We ran GGA-PBEsol on a (110) surface slab of Zn₅Cu₄Pd (about 8 Å thick, with Mg for the outermost Zn) (remark: doubtful) and found that its density of states within about 0.2 eV of the Fermi level is 0.389 states/eV per atom.